{"compound": "CoCr8Hf7F48", "space_group": "P-1", "method": "r2SCAN+U", "remark": "the magnetic order is undecided", "maximum local magnetic moment [μB]": 3.19, "μ_0M_s [T]": 0.40, "spin polarization ratio at the Fermi energy (absolute value) [%]": 100, "energy advantage of parallel spin alignment over the best alternative arrangement [meV per magnetic atom]": 0.0}
{"compound": "Na15Pb4 intermetallic", "space_group": "I-43d", "method": "r2SCAN", "remark": "the magnetic order is undecided", "maximum local magnetic moment [μB]": 0.08, "μ_0M_s [T]": 0.01, "spin polarization ratio at the Fermi energy (absolute value) [%]": 36, "energy advantage of parallel spin alignment over the best alternative arrangement [meV per magnetic atom]": 1}
{"compound": "NbMoSe4", "space_group": "P-6m2", "method": "r2SCAN+rVV10", "maximum local magnetic moment [μB]": 0.47, "μ_0M_s [T]": 0.00, "spin polarization ratio at the Fermi energy (absolute value) [%]": 0.00, "energy advantage of parallel spin alignment over the best alternative arrangement [meV per magnetic atom]": -16}
{"compound": "CrTe8Se7O32", "space_group": "P1", "method": "r2SCAN", "remark": "the magnetic order is undecided", "maximum local magnetic moment [μB]": 1.46, "μ_0M_s [T]": 0.03, "energy advantage of parallel spin alignment over the best alternative arrangement [meV per magnetic atom]": 0.0}
{"compound": "Fe8Al", "space_group": "R-3", "method": "r2SCAN", "maximum local magnetic moment [μB]": 2.76, "μ_0M_s [T]": 2.20, "spin polarization ratio at the Fermi energy (absolute value) [%]": 34, "energy advantage of parallel spin alignment over the best alternative arrangement [meV per magnetic atom]": 253}
{"compound": "BiZn15V16O48 (bismuth zinc vanadium oxide)", "space_group": "P1", "method": "r2SCAN+U", "remark": "the magnetic order is undecided", "maximum local magnetic moment [μB]": 1.44, "μ_0M_s [T]": 0.23, "energy advantage of parallel spin alignment over the best alternative arrangement [meV per magnetic atom]": 0.0}
{"compound": "Ba2CuO3 (barium copper oxide)", "space_group": "Immm", "method": "r2SCAN+U", "maximum local magnetic moment [μB]": 0.50, "μ_0M_s [T]": 0.00}
{"compound": "MnTa2Te6", "space_group": "C2/m", "method": "r2SCAN+rVV10", "remark": "the magnetic order is undecided", "maximum local magnetic moment [μB]": 3.51, "μ_0M_s [T]": 0.00, "spin polarization ratio at the Fermi energy (absolute value) [%]": 0.00, "energy advantage of parallel spin alignment over the best alternative arrangement [meV per magnetic atom]": -2}
{"compound": "ThFe3Al2 intermetallic", "space_group": "P6/mmm", "method": "r2SCAN", "maximum local magnetic moment [μB]": 2.60, "μ_0M_s [T]": 0.00, "spin polarization ratio at the Fermi energy (absolute value) [%]": 0.00, "energy advantage of parallel spin alignment over the best alternative arrangement [meV per magnetic atom]": -75}
{"compound": "Hg16Cd15TcO16Se16", "space_group": "P1", "method": "r2SCAN", "maximum local magnetic moment [μB]": 0.53, "μ_0M_s [T]": 0.02}
{"compound": "Mn2Ti3O8 (manganese titanium oxide)", "space_group": "C2/m", "method": "HSE06", "maximum local magnetic moment [μB]": 4.23, "μ_0M_s [T]": 0.00, "energy advantage of parallel spin alignment over the best alternative arrangement [meV per magnetic atom]": -3}
{"compound": "Nb12O29", "space_group": "C2/m", "method": "r2SCAN", "remark": "the magnetic order is undecided", "maximum local magnetic moment [μB]": 0.10, "μ_0M_s [T]": 0.03, "spin polarization ratio at the Fermi energy (absolute value) [%]": 57}
{"compound": "ZrMnIr intermetallic", "space_group": "Cmcm", "method": "r2SCAN", "maximum local magnetic moment [μB]": 3.25, "μ_0M_s [T]": 0.03, "spin polarization ratio at the Fermi energy (absolute value) [%]": 1, "energy advantage of parallel spin alignment over the best alternative arrangement [meV per magnetic atom]": -70}
{"compound": "Fe2Co3Ga intermetallic", "space_group": "P-3m1", "method": "r2SCAN", "maximum local magnetic moment [μB]": 3.00, "μ_0M_s [T]": 1.71, "spin polarization ratio at the Fermi energy (absolute value) [%]": 65, "energy advantage of parallel spin alignment over the best alternative arrangement [meV per magnetic atom]": 115}
{"compound": "Ba24Mn7SiO40", "space_group": "I-4m2", "method": "HSE06", "remark": "the magnetic order is undecided", "maximum local magnetic moment [μB]": 2.31, "μ_0M_s [T]": 0.03, "energy advantage of parallel spin alignment over the best alternative arrangement [meV per magnetic atom]": -3}
{"compound": "Sc2Fe3Os intermetallic", "space_group": "P6_3/mmc", "method": "r2SCAN", "maximum local magnetic moment [μB]": 2.60, "μ_0M_s [T]": 0.79, "spin polarization ratio at the Fermi energy (absolute value) [%]": 1, "energy advantage of parallel spin alignment over the best alternative arrangement [meV per magnetic atom]": 28}
{"compound": "Mn3TeO8", "space_group": "P1", "method": "r2SCAN+U", "remark": "the magnetic order is undecided", "maximum local magnetic moment [μB]": 3.32, "μ_0M_s [T]": 0.00, "energy advantage of parallel spin alignment over the best alternative arrangement [meV per magnetic atom]": -1}
{"compound": "DyCr4Al8 intermetallic", "space_group": "I4/mmm", "method": "r2SCAN", "remark": "4f moments left out", "maximum local magnetic moment [μB]": 2.89, "μ_0M_s [T]": 0.00, "spin polarization ratio at the Fermi energy (absolute value) [%]": 0.00, "energy advantage of parallel spin alignment over the best alternative arrangement [meV per magnetic atom]": -407}
{"compound": "Ag8Mg3PtGa4F28", "space_group": "P1", "method": "r2SCAN", "maximum local magnetic moment [μB]": 1.32, "μ_0M_s [T]": 0.00, "energy advantage of parallel spin alignment over the best alternative arrangement [meV per magnetic atom]": -2}
{"compound": "Ba16Zr3Ti12WO48", "space_group": "R3m", "method": "r2SCAN", "remark": "the magnetic order is undecided", "maximum local magnetic moment [μB]": 0.44, "μ_0M_s [T]": 0.02}
{"compound": "fresnoite-type Rb2V3O8", "method": "r2SCAN+U+rVV10", "remark": "the magnetic order is undecided", "maximum local magnetic moment [μB]": 0.66, "μ_0M_s [T]": 0.05, "energy advantage of parallel spin alignment over the best alternative arrangement [meV per magnetic atom]": 0.0}
{"compound": "AgMg15Si16O48", "space_group": "Cmm2", "method": "r2SCAN", "remark": "the magnetic order is undecided", "maximum local magnetic moment [μB]": 0.42, "μ_0M_s [T]": 0.02, "energy advantage of parallel spin alignment over the best alternative arrangement [meV per magnetic atom]": 0.0}
{"compound": "Cu3Mo2O10", "space_group": "P21/c", "method": "r2SCAN", "remark": "the magnetic order is undecided", "maximum local magnetic moment [μB]": 0.30, "μ_0M_s [T]": 0.06, "energy advantage of parallel spin alignment over the best alternative arrangement [meV per magnetic atom]": 0.0}
{"compound": "Heusler Pd2MnAl", "space_group": "Fm-3m", "experiment": "Pd2MnAl (cubic, Pm-3m): ordered moment 4.4 μB (for Mn, 4.2 K)", "method": "r2SCAN", "remark": "the magnetic order is undecided", "maximum local magnetic moment [μB]": 4.08, "μ_0M_s [T]": 0.88, "spin polarization ratio at the Fermi energy (absolute value) [%]": 19, "energy advantage of parallel spin alignment over the best alternative arrangement [meV per magnetic atom]": 0.0}
{"compound": "LaSm3 intermetallic", "space_group": "P6_3/mmc", "method": "r2SCAN", "remark": "4f moments left out", "maximum local magnetic moment [μB]": 0.22, "μ_0M_s [T]": 0.00, "spin polarization ratio at the Fermi energy (absolute value) [%]": 0.00, "energy advantage of parallel spin alignment over the best alternative arrangement [meV per magnetic atom]": -10}
{"compound": "Fe7Co2 intermetallic", "space_group": "P-3m1", "method": "rev-vdW-DF2", "maximum local magnetic moment [μB]": 2.62, "μ_0M_s [T]": 2.40, "spin polarization ratio at the Fermi energy (absolute value) [%]": 2, "energy advantage of parallel spin alignment over the best alternative arrangement [meV per magnetic atom]": 86}
{"compound": "MgFeCrO4 (magnesium iron chromium oxide)", "space_group": "P4_122", "method": "r2SCAN+U", "maximum local magnetic moment [μB]": 3.79, "μ_0M_s [T]": 0.32, "energy advantage of parallel spin alignment over the best alternative arrangement [meV per magnetic atom]": -122}
{"compound": "Fe6RhAl", "space_group": "P4/mmm", "method": "r2SCAN", "maximum local magnetic moment [μB]": 2.92, "μ_0M_s [T]": 2.02, "spin polarization ratio at the Fermi energy (absolute value) [%]": 27, "energy advantage of parallel spin alignment over the best alternative arrangement [meV per magnetic atom]": 138}
{"compound": "Ac5Pd2O12", "space_group": "C2/m", "method": "r2SCAN", "maximum local magnetic moment [μB]": 0.13, "μ_0M_s [T]": 0.04, "spin polarization ratio at the Fermi energy (absolute value) [%]": 82, "energy advantage of parallel spin alignment over the best alternative arrangement [meV per magnetic atom]": 12}
{"compound": "Ag8Cd4FeSn3Se12S4", "space_group": "Cm", "method": "r2SCAN+rVV10", "maximum local magnetic moment [μB]": 3.44, "μ_0M_s [T]": 0.06, "spin polarization ratio at the Fermi energy (absolute value) [%]": 78, "energy advantage of parallel spin alignment over the best alternative arrangement [meV per magnetic atom]": 21}
{"compound": "MgFeIr", "space_group": "Cmcm", "method": "r2SCAN", "maximum local magnetic moment [μB]": 2.92, "μ_0M_s [T]": 0.00, "spin polarization ratio at the Fermi energy (absolute value) [%]": 0.00, "energy advantage of parallel spin alignment over the best alternative arrangement [meV per magnetic atom]": -101}
{"compound": "MnIr3 intermetallic", "space_group": "P6_3/mmc", "method": "r2SCAN", "maximum local magnetic moment [μB]": 3.33, "μ_0M_s [T]": 0.00, "spin polarization ratio at the Fermi energy (absolute value) [%]": 0.00, "energy advantage of parallel spin alignment over the best alternative arrangement [meV per magnetic atom]": -98}